{"compound": "AlReSi", "space_group": "Fdd2", "method": "DFT-r2SCAN", "theoretical band-gap energy [eV]": 0.46}
{"compound": "Zr2H3Se", "space_group": "P-3m1", "method": "DFT-PBEsol", "density [g/cm3]": 5.82, "E_compound − E_competing phases [meV/atom]": 42, "electronic density of states at the Fermi level N(EF) [per eV per atom]": 0.21}
{"compound": "Be₄AsTe₃", "space_group": "I4̄2m", "method": "r2SCAN+rVV10", "magnetization M [μB/atom]": 0.00}
{"compound": "VYB₄(0001) surface", "space_group": "P6/mmm", "method": "DFT-r2SCAN", "vacuum work function [eV]": 3.46}